compound  space group  system  theory  remark  result
tin silicide Sn5Si  P-62m, No. 189  -  rev-vdW-DF2  -  calculated energy band gap 0.0 eV
RbScO2  P63/mmc  -  TPSSh  -  calculated energy band gap 4.6 eV
Au2Ag3  C2/m  -  rVV10  -  near-Fermi-level density of states (DOS, window half-width ≈ 0.2 eV) 0.257 states/eV per atom
MgBaB2O5  C2, No. 5  +0.5% biaxial strain in the (100) plane  SevenNet-0+D3(BJ) (machine-learned potential)  -  volume per atom 13 Å³/atom
ZrBaAs2O8  P-3, No. 147  -  MS0  doubtful  CBM effective mass 0.60 m_e
tantalum vanadium boride Ta2VB4  Immm, No. 71  -  r2SCAN  -  enthalpy of formation -0.8 eV/atom
CeFeGe3  I4mm  +1% uniaxial strain along [001]  PBEsol  without LO-TO splitting  highest Γ-point phonon frequency 329 cm⁻¹
BaSrCa2P2O  I4mm  +1% uniaxial strain along [001], other dimensions held  HSE06  without LO-TO splitting  highest Γ-point phonon frequency 379 cm⁻¹
strontium rhodium phosphide SrRhP  P63/mmc, No. 194  -  HSE06  -  near-Fermi-level density of states (DOS, window half-width ≈ 0.2 eV) 0.765 states/eV per atom
strontium magnesium zinc silicide SrMgZnSi2  I-4m2, No. 119  on the lattice of SrAgZnSi2  r2SCAN  -  bulk resistivity × MFP, c direction 42.97 10⁻¹⁶ Ω m²
intermetallic LaZr3  P-6m2, No. 187  -  r2SCAN  -  near-Fermi-level density of states (DOS, window half-width ≈ 0.2 eV) 1.086 states/eV per atom; mean Fermi speed 2.693 10⁵ m/s; intraband plasma frequency ωp (isotropic average) 3.532 eV; ħω_p,ab 3.789 eV; c-axis unscreened plasma energy 2.950 eV; ⟨ρλ⟩ (orientational average) 15.40 10⁻¹⁶ Ω m²
Zn3Cd3Se2Te4  Cm, No. 8  on the lattice of Cd3Zn3S2Te4  HSE06  -  calculated min. direct gap 1.293 eV